DFT results

Compound	Space group	Case	Method	Surface energy σ [J m-2]
Y4GeO8 (110) surface	Pnma, #62	top layer O, then YO, O and 2 O	r²SCAN	1.63
ZnBa2O3 (010) surface	C2/c, #15	top layer 2 Ba, then 2 O	r²SCAN	0.64
C8H12MgN2O8 (001) surface	P21/c, #14	top layer half a layer of O, then H, 2 H, O, C, CHO, CH2N, MgC2O2, CH2N, CHO, C, O, 2 H, H, 2 O and H	r2SCAN+rVV10	0.32
titanium triselenide (100) surface	P21/m, #11	top layer Se, then Se and Ti	r2SCAN+rVV10	0.29
IrY2Si2 (20-1) surface	C2/m, #12	top layer Y, then YSi	r²SCAN	1.09
GaIn2As3 (116) surface	I-4m2, #119	top layer GaIn2As3, then GaIn2As3	r2SCAN+rVV10	0.71
Ti3Ru4Zn	R-3m	(10-11) surface, ending in half a plane of Zn over Ru	r²SCAN	2.64
Ni3SrGe2 (0001) surface	P63/mmc, #194	top layer half a layer of Sr, then Ge	r²SCAN	1.19
AgHg2GaS4	I-42m	(110) surface, ending in half a plane of Hg over S	r²SCAN	0.34
RuTaP (100) surface	Pnma, #62	top layer P, then Ru	r²SCAN	2.51
Ba3BO3P (0001) surface	P63/mmc, #194	top layer half a layer of P, then Ba	r²SCAN	0.87
orthorhombic lanthanum dititanate (010) surface	Cmc21, #36	top layer O, then LaO	r²SCAN	0.68
vacancy-ordered double perovskite rubidium hexabromopalladate (110) surface	-	top layer 2 Br, then Rb2PdBr2	r2SCAN+rVV10	0.23
lanthanum copper oxytelluride (001) surface	P4/nmm, #129	top layer half a layer of Cu, then Te	r²SCAN	0.67
C12H12F4O8Zn (101) surface	P-1, #2	top layer H (out of HF), then H, half a layer of H2C2O2, F (out of HF) and H2CF	r2SCAN+rVV10	0.19
yttrium oxytungstate (001) surface	P212121, #19	top layer O, then O	r²SCAN	1.26